DFT results

formula, space group, system, functional, remark, result
Ni₃Pt(112̄0) surface, R3̄m, thickness t = 6.5 Å, HSE, -, density of states N(E) averaged over approximately EF ± 0.2 eV 0.246 states/eV per atom; DOS spin polarization near EF -8.09 %; largest single-site spin moment (m_max) 1.220 μ_B
Mo₄TaW₂(010) surface, Cm, thickness t = 6.3 Å, GGA-PBEsol, -, density of states N(E) averaged over approximately EF ± 0.2 eV 0.940 states/eV per atom
Au₂BaInSn(110) surface, P4/nmm, thickness t = 7.3 Å, HSE, -, density of states N(E) averaged over approximately EF ± 0.2 eV 0.500 states/eV per atom
manganese (Mn), P6₃/mmc, "(0001)-oriented surface, thickness t = 9.9 Å", GGA-PBEsol, -, density of states N(E) averaged over approximately EF ± 0.2 eV 1.131 states/eV per atom
BaPdZn2, R3m, "(11-20) surface, 4.4 Å film", r2SCAN+SOC, -, density of states N(E) averaged over approximately EF ± 0.2 eV 0.602 states/eV per atom
CaNi2Ga2, P4/nmm, "(100) surface, 8.2 Å film", HSE, -, density of states N(E) averaged over approximately EF ± 0.2 eV 0.433 states/eV per atom
InOSc(101̄1) surface, R3̄m, thickness t = 8.9 Å, HSE, -, density of states N(E) averaged over approximately EF ± 0.2 eV 0.289 states/eV per atom
Au₃BiSn₂(010) surface, P2₁/m, thickness t = 6.3 Å, r²SCAN, doubtful, density of states N(E) averaged over approximately EF ± 0.2 eV 0.399 states/eV per atom
MgSnZr, -, "(001) film, about 8 Å thick, orientation given in the ordered crystal's axes, with germanium in place of the outermost tin", DFT-LDA, -, density of states N(E) averaged over approximately EF ± 0.2 eV 1.132 states/eV per atom
GeHfNi(010) surface, Pnma, thickness t = 9.6 Å, HSE12s, -, density of states N(E) averaged over approximately EF ± 0.2 eV 0.355 states/eV per atom
NbPdSi(101̄0) surface, P6̄2m, thickness t = 14.8 Å, mBEEF, -, density of states N(E) averaged over approximately EF ± 0.2 eV 0.628 states/eV per atom
Bi₃Pd₂Sr₂(100) surface, C2/m, thickness t = 5.3 Å, WC, -, density of states N(E) averaged over approximately EF ± 0.2 eV 0.244 states/eV per atom